DFT results

bare (100) facet of NiO, reaction Ni* + BCl3(g) → [1 B in Ni's place, with 1 Cl adsorbed]* + NiCl2(g) at a top Ni atom (originally bonded to 5 O), 1.38 nm² surface cell; HSE06-D3(BJ)//r2SCAN+rVV10 (remark: not checked against measurements); conversion reaction energy: 0.28 eV
bare (100) facet of MgO, reaction Mg* + NbF5(g) → [1 Nb in Mg's place, with 3 F adsorbed]* + MgF2(g) at a top Mg atom (originally bonded to 5 O), 1.41 nm² surface cell; r2SCAN+rVV10 (remark: not checked against measurements); conversion reaction energy: 0.21 eV